First-principles data

## reaction between neutral C2H8N2 and the [Ag(H2O)4]⁺ cation in water that yields [Ag(C2H8N2)(H2O)2]⁺ and releases 2 H2O, ligand, in any protonation state: ethylenediamine
PBE0-D3(BJ)/SMD//B3LYP-D4 with 12 explicit outer waters results
remark: the same calculation in ωB97M-V/SMD missed its lab check; the method's mean absolute error on like measurements is 2.2 log units; a structure keeps a stray imaginary mode
log10 of the binding constant at 25 °C: 5.3

## interstitial oxygen in amorphous indium zinc oxide (In:Zn = 1:1), at a site where it rests at charge 0 as a peroxide ion, with O bonded to In at 2.16 Å, In at 2.16 Å, and O bonded to Zn at 2.01 Å, In at 2.23 Å, Fermi level at the conduction band minimum, against ½O2
HISS results
remark: a learned potential made the glass; not checked against measurements, and a related check on crystals missed; one site in one model
formation energy (charge 0): 0.56 eV
formation energy (charge -2): -1.12 eV

## O at the [1-10]-tilt Σ3 (112) coherent twin boundary in body-centered cubic Mo, interstitial, 8.22 solute atoms per nm²
r2SCAN + Landauer transport results
remark: this method missed its lab check on pure metals' clean boundaries; may not be converged
specific resistance added to the clean boundary's: 0.56 fΩ m²
specific resistance: 1.22 fΩ m²
mean electron reflection probability: 59.4 %
Landauer conductance per area: 0.4866 ×10¹⁵ S/m²

## low-density amorphous InGaZnO4 (4.75 g/cm³), O atom (bonded to 2 In and 1 Ga; 3.32 Å from the defect) at an O vacancy holding one H (charge -1; as H on metal; the missing O was bonded to 3 In; nearest metals In at 2.0 Å, In at 2.2 Å, In at 2.3 Å, Ga at 3.2 Å and Zn at 3.6 Å)
LAK on r2SCAN geometries results
remark: such values missed their lab check; a learned potential made the glass; it may ionize in a larger cell; metals trap two of the electrons, and in HSE06 such forms are almost never as stable as charge +1
quadrupole coupling C_Q of ¹⁷O: 5.17 MHz